First-principles data

K substituted at the Ru position in non-crystalline Ru50Zr50, mean over sites; DFT-r2SCAN (remark: not checked against measurements; a learned potential made the glass; some hops differ from the host atom's; sites were chosen for an easy hop of the host's atom); E_bind to an adjacent Ru vacancy (> 0 for attraction): 1.07 eV
Be substituted at the Ru position in non-crystalline Ru50Zr50, mean over sites; RPBE on r²SCAN geometries (remark: not checked against measurements; a learned potential made the glass; sites were chosen for an easy hop of the host's atom); E_bind to an adjacent Ru vacancy (> 0 for attraction): -0.16 eV; hopping barrier to a neighbouring vacant Ru site: 1.28 eV